DFT results

RPBE gives double perovskite WCoBa2O6 an E_form of -2.13 eV atom⁻¹. rVV10 predicts that cubic BiPdLa (space group F-43m) has a G (polycrystalline average) of 30.0 GPa, an aggregate Young's modulus of 78.6 GPa, a ν_iso of 0.311, a stiffness matrix element C11 of 118 GPa, a stiffness matrix element C12 of 45.1 GPa and a stiffness matrix element C13 of 45.1 GPa. As measured, BiPdLa (F-43m) has a Young's modulus of 83 GPa (half-Heusler, polycrystal, PEM). r²SCANh gives monoclinic Na2B8O13 (space group P21/c) a computed Eg of 7.09 eV. PBE+D3 gives Cs2HfF6 (space group P-3m1) (remark: the highest of several in any direction) a νLO(Γ) of 512 cm⁻¹.